| Formula | System | Theory | Remark | Result |
|---|---|---|---|---|
| hexafluoroacetylacetone (enol) adsorbed on bare Si(100), with buckled dimers (p(2×2)) | coverage 0.85 per nm², intact | HSE06-D3//r²SCAN+rVV10 | the same calculation in r2SCAN+rVV10 missed its lab check | adsorption energy, negative when adsorption is favourable -3.09 eV |
| Ru (0001), bare | reaction [C4H9S]* + Hf(OtBu)4 → OtBu* + [C4H9S]Hf(OtBu)3 (Hf(OtBu)4 = tetrakis(tert-butoxo)hafnium) at a full inhibitor layer of butanethiol (bound by BuSH → C4H9S* + ½ H2; 5.7 per nm²), 1.57 nm² cell | r²SCAN+rVV10 | not checked against measurements; a surface atom is drawn up, over an unknown barrier; an inhibitor lifts off the surface, over an unknown barrier; from a constrained structure, not a true saddle | ETS − E(separated reactants) 7.49 eV; activation barrier relative to the adsorbed state 8.28 eV |
| Mo(110) with 3.6×10¹⁴ cm⁻² Cl adsorbed on the terrace | etch step *MoOCl2 + *Cl → MoOCl3(g) (the Mo is an adatom, and takes Cl from the terrace), 1.12 nm² cell | r²SCAN+rVV10 | not checked against measurements; the open-shell product is less sure | reaction energy to the separated products 6.13 eV |
| reaction Ti(cyclo[CCHCHCHCH])(N(CH3)2)3* → Ti(N(CH3)2)3* + cyclo[CCHCHCHCH]* on Si-terminated C54-TiSi2(111) | - | r²SCAN+rVV10//rev-vdW-DF2 | this method puts whole depositions too far uphill; the surface itself rearranges | reaction energy E_rxn, non-interacting separate adsorbates -0.13 eV |